IrZnCaO₅ (C2/c, no. 15) by r2SCAN => Ir-projected spin moment magnitude from a calculation with spin-orbit coupling 0.96 Bohr magnetons